According to PBEsol, the band of the Si-Ge stretch of GeH3 bonded to Si (mixed with the motion of the slab's own bonds; one mode per cell) at the reacting site after the step GeH4(g) → GeH3* + H* (at two neighbouring top atoms (bare Si and bare Si)) on Si(111) with adsorbed H covering the rest of the surface (1.2 nm² supercell) (remark: not checked against measurements; the product may have lower forms; less sure, as it couples to atoms that were held) has an infrared intensity I⊥ (per cell, field perpendicular to the surface plane) of 0.1 km/mol. At the rev-vdW-DF2 level, the band of the O-H stretch of weakly hydrogen-bonded OH bonded to Si (2 modes per cell) on SiO₂ (amorphous, surface OSiMe3: 2.1 nm⁻², surface OH: 2.1 nm⁻²) (1.5 nm² supercell) (remark: not checked against measurements; one small patch, and a learned potential made the glass) shows an infrared intensity I⊥ (per cell, field perpendicular to the surface plane) of 19 km/mol.